Calculated properties

Calculations on ordered LiTa0.5Nb0.5O3 (R3, #146) (R3 configuration, 54% heteroatomic pairs) with GGA-PBE (remark: doubtful: it includes the strain energy of another functional's geometry) yield an energy measured from that of the R3 ordering with an unlike-pair fraction of 100% of 68.85 meV/atom.
Calculations on ZrBi2PbO6 (R3, #146) (R3 configuration, 80% heteroatomic pairs) with HSE (remark: doubtful: it includes the strain energy of another functional's geometry) yield an energy measured from that of the R3 ordering with an unlike-pair fraction of 100% of 6.022 meV/atom.
With PBE0, we obtain for Sc2InGaO6 (R3) (R3 order with 75% unlike pairs) (remark: doubtful: it includes the strain energy of another functional's geometry) an energy measured from that of the R3 ordering with an unlike-pair fraction of 100% of -2.598 meV/atom.